Compound & Space group & Case & Theory & Remark & Result \\
\hline
hexagonal Sc3As2Te & P6_3/mmc, No. 194 & neutral Te_Sc center (next to 3 As and 3 Te), 48-atom supercell, referenced to the pure elements & r2SCAN meta-GGA & - & E_f 5.20 eV \\
rhombohedral Cu3AgNi & R3m, No. 160 & - & DFT (PBEsol) & - & speed of sound (shear waves, polycrystal) 2.442 km s⁻¹; ΘD (elastic) 353.8 K \\
hexagonal VNbLi2Se4 & P-6m2, No. 187 & - & DFT (PBEsol) & - & calculated lowest direct bandgap 0.549 eV \\
ScZnGaAl & Pmmm & - & DFT (PBEsol) & - & density of electronic states g(E) within roughly 0.4 eV on either side of the Fermi level 0.318 states/eV per atom \\
YbOBr & P4/nmm & - & HSE06+D3(BJ) & 4f levels left out & calculated band gap 5.50 eV \\
Rb2GeCl4Br2 & I4/mmm & neutral Rb vacancy, 36-atom cell & HSE06 hybrid DFT & - & calculated largest eigenvalue gap in the neighborhood of the Fermi level 2.631 eV; calculated energy gap between occupied and unoccupied states 0.000 eV \\
orthorhombic SnPb4Se2Te3 & Fmm2, No. 42 & Bi_Pb center (site 3 of 4), 1/12 substitution & HSE06 hybrid DFT & doubtful & ΔE_sub 0.99 eV \\
rhombohedral IrCa3Ba & R-3m, No. 166 & Sr_Ba center, 1/7 substitution & DFT (PBEsol) & - & density of electronic states g(E) within roughly 0.4 eV on either side of the Fermi level 0.773 states/eV per atom \\
tetragonal Cu2PtFe & P4mm, No. 99 & neutral Vac_Cu center (next to 8 Cu and 4 Pt), 32 atoms per supercell & DFT (PBEsol) & - & density of electronic states g(E) within roughly 0.4 eV on either side of the Fermi level 0.688 states/eV per atom; near-EF spin polarization -38.37 %; total spin magnetic moment of the cell 23.69 Bohr magnetons; maximum local spin moment 2.798 Bohr magnetons \\
CaOBr & C2/m & - & r2SCAN+D3(BJ) & doubtful & hole eff. mass (directional harmonic avg.) 1.168 m₀ \\
trigonal dimolybdenum carbide & P-31m, No. 162 & B_C center (site 1 of 2), 1/9 substitution & r2SCAN meta-GGA & - & cell parameter a 5.234 Å; c 4.747 Å; mean dopant-site bond length (CN = 6) 2.137 Å; per-atom volume change ΔV/V0 0.592 % \\
triclinic MnAc2O2Se2 & P-1, No. 2 & neutral Vac_Se center, 28 atoms per supercell & HSE06 hybrid DFT & - & largest displacement magnitude among host-lattice atoms 0.141 Å \\